Computed values

[LAK] Al_Hf substitutional defect in the Ti3AlC(001)/m-HfO2(001)/Ti3AlC(001) heterostructure, in monoclinic HfO2, 8.5 Å from the outermost electrode layer at interface 2, site with 7 O nearest neighbours, areal density 7.5×10¹³ cm⁻² (remark: one site in one model): defect charge q for the Fermi level at that of the electrode = -1 e, Bader electron transfer from the defect to the electrode = -0.16, net Bader charge of the Al atom = 2.60 e
[LAK] Mo(110)/monoclinic HfO2(010)/Mo(110) heterostructure with 5.6 added O atoms per nm² and Al replacing one Hf atom, in monoclinic HfO2, 10.6 Å from the outermost electrode layer at interface 2, site with 7 O nearest neighbours, areal density 9.4×10¹³ cm⁻² (remark: one site in one model): defect charge q for the Fermi level at that of the electrode = -1 e, Bader electron transfer from the defect to the electrode = -0.38, net Bader charge of the Al atom = 2.60 e
[LAK] O vacancy in a stack of orthorhombic Hf0.5Zr0.5O2 between W(001) electrodes with 6.0 more O per nm², 7.1 Å from the surface atomic plane of the electrode at interface 1, on an orthorhombic Hf0.5Zr0.5O2 site coordinated to 1 Hf and 2 Zr, areal concentration 7.5×10¹³ cm⁻² (remark: one site in one model; only metastable here): defect charge q for the Fermi level at that of the electrode = 1 e, Bader electron transfer from the defect to the electrode = 0.40
[LAK] O vacancy in amorphous ZrO2 stack with TiN(001) electrodes and 5.2 extra O per nm², 3-fold Zr-coordinated site in a-ZrO2, 7.8 Å from the electrode's outermost plane at interface 1, 8.6×10¹³ cm⁻² (remark: one site in one model; the defect moves or rebonds away from this site; includes another atom's leaving its site): defect charge q for the Fermi level at that of the electrode = 2 e, Bader electron transfer from the defect to the electrode = 0.66
[r2SCAN] O_i defect in an MIM stack, Pt(111)/a-HfO2/Pt(111), 9.3 Å from the electrode surface plane at interface 2, inside amorphous HfO2, 9.9×10¹³ cm⁻² (remark: one site in one model; the defect moves or rebonds away from this site; includes another atom's leaving its site; the charge is unsure): defect charge q for the Fermi level at that of the electrode = -2 e
[HSE06] lanthanum on hafnium's site in a stack of monoclinic HfO2(010) sandwiched between W(110) electrodes, in monoclinic HfO2, 10.5 Å from the outermost electrode layer at interface 1, site with 7 O nearest neighbours, areal density 9.4×10¹³ cm⁻² (remark: one site in one model): defect charge q for the Fermi level at that of the electrode = -1 e, Bader electron transfer from the defect to the electrode = -0.29, d(La–O), shortest bond of the La atom = 2.23 Å, net Bader charge of the La atom = 2.18 e
[r2SCAN] interstitial O in a TiN(001)/m-HfO2(010)/TiN(001) stack, m-HfO2, interface 1, distance to outer electrode plane 9.4 Å, defect density 9.4×10¹³/cm² (remark: one site in one model; the defect moves or rebonds away from this site): defect charge q for the Fermi level at that of the electrode = -2 e, Bader electron transfer from the defect to the electrode = -0.89, net Bader charge of the O atom = -1.39 e, d(O–Hf), shortest bond of the O atom = 2.15 Å
[r2SCAN] Hf-site Al in the TiN(111)/o-phase Hf0.5Zr0.5O2/TiN(111) capacitor enriched in O by 5.6 atoms/nm², site with 7 O ligands inside the orthorhombic Hf0.5Zr0.5O2 layer, 7.8 Å away from the electrode's last atomic plane at interface 1, areal concentration 6.3×10¹³ per cm² (remark: one site in one model; the oxide holds a little charge at the Fermi level): defect charge q for the Fermi level at that of the electrode = -1 e